Formula  Space group  Case  lab value  Functional  Remark  Result
Pd₅Ni  P6̄2m  -  -  r²SCAN  doubtful: two programs disagree under PBEsol  density of states within about 0.2 eV of the Fermi level 1.206 states/eV per atom; largest spin moment on one atom 1.183 μB
TlGeI₃  R3̄  at the lattice parameters of TlSnI₃  -  PET-OMat-S (machine-learned potential)  without LO-TO splitting  highest zone-center phonon frequency 159 cm⁻¹
Al₃In₂N₄Sb  Cm  -  -  MACE-MPA-0 (machine-learned potential)  doubtful: it relaxed to a cell whose proportions differ from the given one's by over 8%  volume 15.6 Å³ per atom
Al₃NiTa₂  P6₃/mmc  at a pressure of 20 GPa  -  GGA-PBEsol  -  volume 13.2 Å³ per atom
AuNb₂Hf  P4/mmm  -  -  PET-OMat-S (machine-learned potential)  -  volume 19.0 Å³ per atom
CdNa₂Br₄  Cmmm  -  -  GGA-PBEsol  -  shear modulus (Hill average) 9.05 GPa; Young's modulus (Hill average) 22.69 GPa; Poisson's ratio (Hill average) 0.254; longitudinal speed of sound in a polycrystal 2.646 km/s; transverse speed of sound in a polycrystal 1.520 km/s
Zn₂Au₂Ba₃As₄  P3̄m1  -1.5% axial strain in the [11̄00] direction  -  BEEF-vdW  -  energy relative to the unstrained cell 1.399 meV/atom; uniaxial stress, positive in tension -1.139 GPa
AlInLi₂Se₄  I4̄  -  -  r²SCAN+D3(BJ)  -  static dielectric constant 7.6
Al₆TaTi  C2/m  -  -  r²SCAN  -  electron-phonon coupling constant λ 0.170; electrons' mean free path at 300 K 14.88 nm
ZnCuNiZr  F4̄3m  at the lattice parameters of TiNiCuZn  -  GGA-PBEsol  -  net magnetic moment 0.00 μB per atom
ditantalum pentoxide  Pmmn  +3% axial strain in the [010] direction  unstrained Ta2O5 (phase not stated): band gap 3.9 eV  r²SCAN  doubtful: two programs disagree under PBEsol  calculated band gap 2.76 eV
PdGe2TeS4Se  P1  -  -  rVV10  -  volume 22.0 Å³ per atom
Ti₃S  R3̄c  -  -  LDA (VWN)  -  density of states within about 0.2 eV of the Fermi level 1.031 states/eV per atom
Lu₄Te₃S₃  Pm  -  -  GGA-PBEsol  -  bulk modulus 38 GPa
LaRb₃Cl₆  C2/m  -  -  SevenNet-0 (machine-learned potential)  -  lowest optical phonon at the zone centre (negative if imaginary) 20.66 cm⁻¹
HgCd₃SeTe₃  R3m  -  -  GGA-PBEsol  -  volume 32.7 Å³ per atom